Computed values

Ag4GeP10 (space group R3m, No. 160)
functional: r2SCAN
ωp: 1.47 eV
vF,rms: 5.22 ×10⁵ m/s
product of resistivity and mean free path: 126 ×10⁻¹⁶ Ω m²
ħω_p,min: 1.29 eV
ħω_p (max): 1.55 eV
ρ0λ along the best axis: 111 ×10⁻¹⁶ Ω m²

chromium zirconium niobium fluoride (Cr4Zr3NbF24) (space group Pm, No. 6)
functional: r2SCAN+U
electron occupation of the 2p subshell per fluorine atom: 5.6
occupied F 2p band center relative to the valence band maximum: -6.67 eV

potassium barium yttrium bromide (KBaYBr6) (space group P-31c, No. 163)
functional: r2SCAN+rVV10
magnitude of the Br quadrupole coupling constant: 59.7 MHz
frequency of the uppermost Br NQR line: 34.1 MHz

vanadium selenide (V2Se9) (space group C2/c, No. 15)
functional: r2SCAN+rVV10
effective electron mass at 7° to the c direction: 0.66 m₀
electron effective mass along [010]: 4.9 m₀
effective mass of conduction electrons along a direction inclined 7° to the reciprocal lattice vector a*: 7.1 m₀

Ta7W intermetallic (space group R-3m, No. 166)
functional: r2SCAN
interband imaginary permittivity ε″ at 3 eV: 16
interband imaginary permittivity ε″ at 5 eV: 15

Mo3WTe2Se4S2 (space group P3m1, No. 156)
functional: r2SCAN+rVV10
CIE 1976 lightness: 72
a*: -1
colour coordinate b*: -2
CIELAB chroma: 2

Ac6WO12 (space group R-3)
functional: r2SCAN
me* (DOS): 12 m₀
conduction band effective density of states Nc at 300 K: 1e+21 cm^-3
gap to the next-higher conduction band: 0.06 eV
effective hole mass: 5.9 m₀
density of states effective mass of holes: 14 m₀
Nv at 300 K: 1.3e+21 cm^-3

ScHfZn2 intermetallic (space group P4/mmm, No. 123)
functional: r2SCAN
interband imaginary permittivity ε″ at 0.5 eV: 8.3
interband imaginary permittivity ε″ at 0.75 eV: 9.2
interband imaginary permittivity ε″ at 1 eV: 18
interband imaginary permittivity ε″ at 1.25 eV: 27
interband imaginary permittivity ε″ at 1.5 eV: 24
interband imaginary permittivity ε″ at 2 eV: 21

Ti2MoRu intermetallic (space group P4/mmm, No. 123)
functional: r2SCAN
unscreened Drude plasma frequency ħω_p: 6.90 eV
lowest bare plasma energy over all polarisations: 6.64 eV
energy of the lowest-lying plasmon: 11.08 eV
percentage of solar radiation absorbed by an opaque slab: 36 %
luminous transmittance of a 10 nm thick film: 15 %
spectral width of the hyperbolic regime: 0.00 eV

lithium cerium chloride (Li3CeCl7) (space group Cm, No. 8)
functional: r2SCAN+rVV10
me* (DOS): 30 m₀
conduction band effective density of states Nc at 300 K: 4.1e+21 cm^-3
gap to the next-higher conduction band: 0.07 eV
effective hole mass: 3.8 m₀
density of states effective mass of holes: 5.4 m₀
Nv at 300 K: 3.2e+20 cm^-3

Y2IrO6 (space group P21/c)
functional: r2SCAN
relative change in magnetic moment per unit volumetric strain, (dM/M)/(dV/V): 0.21
bulk modulus −V(∂P/∂V): 48.8 GPa

La4AgIn3 intermetallic (space group P4/mmm, No. 123)
functional: r2SCAN
net spin moment: 0.01 μ_B/atom

Ga2SbAs (space group I-42d)
functional: HSE06
calculated band gap: 1.07 eV
experimental value: GaAs0.5Sb0.5 (alloy, F-43m): band gap 0.81 eV

thallium manganese chromium oxide (TlMnCrO6) (space group C2, No. 5)
functional: HSE06
calculated band gap: 1.27 eV

lithium magnesium tantalum oxide (Li3Mg2TaO6) (space group C2/m, No. 12)
functional: r2SCAN
cell volume per atom: 9.4 Å^3/atom

cesium europium magnesium sulfide (CsEuMgS3) (space group Cmcm, No. 63)
functional: r2SCAN+rVV10
magnetic polarization J: 0.40 T
P(EF): 100 %

PtSi4P4 (space group P1, No. 1)
functional: r2SCAN
shear modulus G: 67.8 GPa
Young modulus: 168 GPa
Poisson's ratio ν: 0.24
ρ: 4.44 g cm⁻³
bulk modulus −V(∂P/∂V): 106 GPa
universal anisotropy index (5G_V/GR + KV/KR − 6): 0.77

lanthanum palladium platinum phosphide (La2Pd3PtP4) (space group P-4m2, No. 115)
functional: r2SCAN
average volume of lanthanum atoms by Bader partitioning: 20.3 Å^3
average volume of palladium atoms by Bader partitioning: 17.2 Å^3
average volume of platinum atoms by Bader partitioning: 20.2 Å^3
average volume of phosphorus atoms by Bader partitioning: 17.0 Å^3

Cu4Au5In intermetallic (space group P4/mmm, No. 123)
functional: r2SCAN
real part of the dielectric function at 633 nm: -13
absorptive part ε2 of the complex permittivity for 633 nm light: 7.3

Cs2SeI (space group I4/mmm, No. 139)
functional: r2SCAN+rVV10
cell volume per atom: 43.4 Å^3/atom

InSc4SiN2 (space group P-6m2, No. 187)
functional: r2SCAN
CIE 1976 lightness: 77
a*: 0.00
colour coordinate b*: 7
CIELAB chroma: 7

Nb2Fe3Al intermetallic (space group P63/mmc, No. 194)
functional: r2SCAN
interband imaginary permittivity ε″ at 0.5 eV: 108
interband imaginary permittivity ε″ at 0.75 eV: 70
interband imaginary permittivity ε″ at 1 eV: 47
interband imaginary permittivity ε″ at 1.25 eV: 37
interband imaginary permittivity ε″ at 1.5 eV: 35
interband imaginary permittivity ε″ at 2 eV: 25

Zr2Fe2Al intermetallic (space group Cmmm, No. 65)
functional: r2SCAN
closest Fe–Fe contact distance: 2.34 Å
NN Fe–Al separation: 2.68 Å
NN Zr–Fe separation: 2.68 Å

Hf2Ir5Ge (space group Pbam)
functional: r2SCAN
ΔEf: -0.85 eV atom⁻¹

Ba3Au2Si4 (space group C2/m)
functional: r2SCAN
position of the reflectivity dip: 530 nm
reflectance at the local minimum of the reflection spectrum: 33 %

lanthanum cobalt chromium oxide (La2CoCrO6) (space group P21/c, No. 14)
functional: r2SCAN+U
B/G: 1.87
compressional wave velocity: 6.62 km/s
transverse sound velocity: 3.70 km/s
Debye-averaged speed of sound: 4.12 km/s
TD: 544 K
κph,min: 1.5 W/m·K

nickel iridium boride (NiIrB) (space group Fdd2, No. 43)
functional: r2SCAN
density of states at the Fermi energy including spin-orbit interaction: 0.59 per eV per atom
cohesive energy with SOC: 5.93 eV atom⁻¹

indium tin antimonide (InSnSb) (space group P63mc, No. 186)
functional: HSE06
calculated band gap: 0.00 eV

potassium plutonium osmium oxide (K2PuOs3O12) (space group C2, No. 5)
functional: r2SCAN
electron occupation of the 3p subshell per potassium atom: 6.0
K 3p-band center vs. EF (occupied states): -13.46 eV
electron occupation of the 6d subshell per plutonium atom: 1.4
Pu 6d-band center vs. EF (occupied states): -4.47 eV
electron occupation of the 5f subshell per plutonium atom: 4.8
Pu 5f-band center vs. EF (occupied states): -1.51 eV

sodium tin nitride (NaSnN) (space group P63mc, No. 186), Sn-119 Moessbauer spectrometry
functional: r2SCAN+rVV10
isomer shift at Sn nuclei (CaSnO3 or SnO2 standard): 1.96 mm/s
Sn quadrupole splitting: 1.80 mm/s
Vzz(Sn): -21.7 ×10²¹ V/m²
Sn-site field-gradient asymmetry parameter: 0.00

C26H18Cl6N2O2 (space group P-1)
functional: r2SCAN+rVV10
calculated band gap: 2.16 eV

RhGeRuO6 (space group P42nm)
functional: r2SCAN
B/G: 2.14
compressional wave velocity: 7.91 km/s
transverse sound velocity: 4.25 km/s
Debye-averaged speed of sound: 4.74 km/s
TD: 653 K
κph,min: 2.0 W/m·K